{"formula": "Al4Ag3AuSr2", "sg": "P-4m2, No. 115", "case": "neutral interstitial strontium, pure-element reservoirs, 30-atom supercell", "xc": "HSE06", "remark": "doubtful: it includes the strain energy of another functional's geometry", "formation energy E_f [eV]": 2.8}
{"formula": "Co6PdPt5", "sg": "Immm, No. 71", "xc": "PBEsol", "D(E) averaged from about 0.4 eV below to about 0.4 eV above E_F [states/eV per atom]": 1.178, "spin polarisation of the electronic states near the Fermi level [%]": -57.27, "maximum spin magnetic moment on a single atom [μB]": 1.882}
{"formula": "Al2GaNiPd2Hf3(010)", "sg": "Amm2, No. 38", "case": "12.2 Å thick layer", "xc": "r2SCAN+rVV10", "specific surface energy [J/m²]": 2.4}
{"formula": "AgAuCaSr", "case": "(110) surface slab, thickness ≈ 8 Å, Zn substituted for the outermost Ag", "xc": "PBEsol", "D(E) averaged from about 0.2 eV below to about 0.2 eV above E_F [states/eV per atom]": 0.849}
{"formula": "niobium monoxide (NbO)", "sg": "Pm-3m, No. 221", "case": "gallium substitutional on niobium, 1-in-12 replacement", "xc": "PBEsol+DMFT", "largest screened d-shell local moment in the paramagnetic phase [μB]": 0.114, "largest unscreened (instantaneous) d-shell local moment [μB]": 1.582}
{"formula": "BaLa8Ir4", "sg": "C2/m", "case": "(110) surface, 4.1 Å film", "xc": "vdW-DF2", "work function φ [eV]": 1.9}
{"formula": "RhTaZr2(110)", "sg": "P4/mmm, No. 123", "case": "7.0 Å thick layer", "xc": "r²SCAN", "D(E) averaged from about 0.2 eV below to about 0.2 eV above E_F [states/eV per atom]": 1.290}
{"formula": "Ca3Cu2Ni2As4", "sg": "P-3m1", "case": "neutral Cu-on-As antisite (4-fold site), 33-atom cell", "xc": "OFR2", "D(E) averaged from about 0.4 eV below to about 0.4 eV above E_F [states/eV per atom]": 0.401}
{"formula": "Pt3MnO8", "case": "antimony substitutional on platinum in a sheet, 1-in-9 replacement", "xc": "LDA+U", "electron affinity χ [eV]": 6.6}
{"formula": "In2RhIr(110)", "sg": "Fm-3m, No. 225", "case": "9.1 Å thick layer", "xc": "PBEsol+DMFT", "calculated electronic band gap [eV]": 0.0}
{"formula": "Pt3PdFe12", "sg": "Im-3m, No. 229", "xc": "MACE-MPA-0 (machine-learned potential)", "arithmetic mean of the Voigt and Reuss shear moduli [GPa]": 45.29, "isotropic Young's modulus in the Voigt–Reuss–Hill (VRH) scheme [GPa]": 124.2, "highest Γ-point phonon frequency of the simulation cell [cm^-1]": 207.6, "E_mix (ref. Fe3Pt and Fe3Pd, both Pm-3m) [meV/atom]": 1.322, "Poisson's ratio (Hill)": 0.371}
{"formula": "MgPdO3", "sg": "R-3", "xc": "PBEsol", "formation enthalpy [eV atom⁻¹]": -1.4}